First-principles data

monoclinic SnPt2S6 (space group C2/m, no. 12); r2SCAN+D3(BJ) (remark: doubtful); harmonic average of the effective mass of holes over crystal directions 1.336 m_0
rhombohedral LuGaAl2O6 (space group R3, no. 146); LDA; harmonic average of the effective mass of holes over crystal directions 1.811 m_0; Hill shear modulus 98.35 GPa; E_VRH 255.6 GPa; frequency of the highest optical mode at Γ in the computed cell 716.2 cm^-1; energy relative to the composition-weighted average of LuAlO3 and GaAlO3 in their R32 forms -5.089 meV atom⁻¹; ν (Hill average) 0.299
Al6P2NAs3 (space group P31m); LDA; harmonic average of the effective mass of holes over crystal directions 0.323 m_0; frequency of the highest optical mode at Γ in the computed cell 605.1 cm^-1; energy relative to the composition-weighted average of Al2PAs and Al2NAs in their P3m1 forms -40.12 meV atom⁻¹
trigonal Ga3Al3As5N (space group P31m, no. 157); GGA-PBEsol; harmonic average of the effective mass of holes over crystal directions 0.177 m_0; energy relative to the composition-weighted average of GaAlN2 and GaAlAs2 in their P3m1 forms 48.69 meV atom⁻¹
orthorhombic TlInHf2O6 (space group Amm2, no. 38); GGA-PBEsol; harmonic average of the effective mass of holes over crystal directions 1.753 m_0
cubic Ca3ZnO4 (space group P-43m, no. 215); LDA (remark: doubtful); harmonic average of the effective mass of holes over crystal directions 8.681 m_0
orthorhombic ZrSnSiGeO8 (space group Pmmm, no. 47); GGA-PBE; harmonic average of the effective mass of holes over crystal directions 2.194 m_0
triclinic YScAl2N4 (space group P1, no. 1); r²SCAN; harmonic average of the effective mass of holes over crystal directions 0.502 m_0